Calculated properties

At the DFT-r2SCAN level, crystalline TaWC2 on amorphous HfO2 with 4.5 O/nm² between them (remark: a learned potential made the glass; this method failed its lab check) shows an effective work function of the metal on the dielectric of 4.127 eV.

At the r2SCAN+rVV10 with dielectric-dependent hybrid r2SCAN band edges level, P-4m2 HgCdTe2(100) [zincblende (110)] on P-4m2 CdZnTe2(100) [zincblende (110)], fit 3 (remark: not checked against measurements) shows a VBO (HgCdTe2 relative to CdZnTe2) of 0.24 eV and a CBO (HgCdTe2 relative to CdZnTe2) of -1.07 eV.